Computed values

With r2SCAN+rVV10, we obtain for one CO molecule in amorphous SiO2 (at one cell's bottleneck, in a ring of 9 Si and 9 O atoms, centred 2.25 Å from the nearest atom of the undisturbed glass, closest contact C to O 2.56 Å) (remark: a learned potential made the glass) a jump distance of 6.1 Å, a greatest start-to-end displacement of an atom of the glass matrix in the activated hop of 0.3 Å, an Em of that single hop from its higher-energy site (coarser settings) of 0.82 eV and a diffusion barrier of that individual hop from its more stable site, with coarser settings of 1.09 eV.
Calculations on one NH3 molecule in amorphous SiOCN with 11 at.% H (Si40O40N18C10H14 model) (at one cell's bottleneck, in a ring of 8 Si, 2 C, 1 N and 5 O atoms, centred 2.22 Å from the nearest atom of the undisturbed glass, closest contact H to N 1.91 Å) with r2SCAN+rVV10 (remark: the glass is a bond-switching model) yield a jump distance of 2.1 Å, a greatest start-to-end displacement of an atom of the glass matrix in the activated hop of 1.9 Å, an Em of that single hop from its higher-energy site (coarser settings) of 0.07 eV and a diffusion barrier of that individual hop from its more stable site, with coarser settings of 0.80 eV.
With r2SCAN+rVV10, we obtain for one Cl2 molecule in borophosphosilicate glass with three B and two P to 14 Si (modelled as Si28B6P4O75) (at one cell's bottleneck, in a ring of 5 Si, 1 B, 1 P and 7 O atoms, centred 2.19 Å from the nearest atom of the undisturbed glass, closest contact Cl to B 2.56 Å) (remark: the glass is a bond-switching model) a jump distance of 6.8 Å, a greatest start-to-end displacement of an atom of the glass matrix in the activated hop of 0.4 Å, an Em of that single hop from its higher-energy site (coarser settings) of 1.57 eV and a diffusion barrier of that individual hop from its more stable site, with coarser settings of 1.61 eV.
Calculations on one NH3 molecule in amorphous carbon-doped silicon oxide (SiCOH) with a methyl/Si molar ratio of unity (represented by Si22C22O33H66) (at the bottleneck of one simulation cell, centered 2.1 Å from the nearest atom of the unperturbed glass, shortest guest–host contact H···H 2.14 Å) with r2SCAN+rVV10 (remark: the glass is a bond-switching model; the gas only turns or shifts at the saddle; one of the path's saddles is unconfirmed, so the barrier may be too low; a lower path may be missing) yield a jump distance of 0.4 Å, a greatest start-to-end displacement of an atom of the glass matrix in the activated hop of 3.3 Å, an Em of that single hop from its higher-energy site (coarser settings) of 0.21 eV and a diffusion barrier of that individual hop from its more stable site, with coarser settings of 0.29 eV.
With r2SCAN+rVV10, we obtain for one Ne atom in amorphous SiBCN with 8 at.% H (Si28B24N54C8H10 model) (bottleneck in one cell, ring of 8 Si + 3 B + 11 N, center 1.97 Å from the closest atom of the pristine glass, closest contact d(Ne–H) = 2.06 Å) (remark: the glass is a bond-switching model) a jump distance of 5.3 Å, a greatest start-to-end displacement of an atom of the glass matrix in the activated hop of 0.1 Å, an Em of that single hop from its higher-energy site (coarser settings) of 0.47 eV and a diffusion barrier of that individual hop from its more stable site, with coarser settings of 0.54 eV.
Calculations on one Ne atom in hydrogenated amorphous silicon carbide (SiC:H) with 42% H (modelled as Si40C44H60) (at one cell's bottleneck, in a ring of 11 Si and 11 C atoms, centred 1.62 Å from the nearest atom of the undisturbed glass, closest contact Ne to H 2.01 Å) with r2SCAN+rVV10 (remark: the glass is a bond-switching model) yield a jump distance of 3.0 Å, a greatest start-to-end displacement of an atom of the glass matrix in the activated hop of 0.6 Å, an Em of that single hop from its higher-energy site (coarser settings) of 0.13 eV and a diffusion barrier of that individual hop from its more stable site, with coarser settings of 0.66 eV.
With r2SCAN+rVV10, we obtain for one Ne atom in amorphous SiO2 with one OH group to six Si (modelled as Si36O75H6) (at one cell's bottleneck, in a ring of 13 Si and 13 O atoms, centred 1.86 Å from the nearest atom of the undisturbed glass, closest contact Ne to H 2.26 Å) (remark: the glass is a bond-switching model; the top is approximate, as no saddle converged) a jump distance of 3.4 Å, a greatest start-to-end displacement of an atom of the glass matrix in the activated hop of 0.6 Å, an Em of that single hop from its higher-energy site (coarser settings) of 0.02 eV and a diffusion barrier of that individual hop from its more stable site, with coarser settings of 0.25 eV.
Calculations on one N2 molecule in a-SiCN:H (21 at.% H, Si46N32C26H28) (one simulation cell's bottleneck, Si9C4N5 ring, centered 1.38 Å from the closest atom of the pristine glass, closest contact N···H = 1.92 Å) with r2SCAN+rVV10 (remark: the glass is a bond-switching model; for the intact gas, which may also react with the glass) yield a jump distance of 6.2 Å, a greatest start-to-end displacement of an atom of the glass matrix in the activated hop of 0.4 Å, an Em of that single hop from its higher-energy site (coarser settings) of 1.59 eV and a diffusion barrier of that individual hop from its more stable site, with coarser settings of 2.24 eV.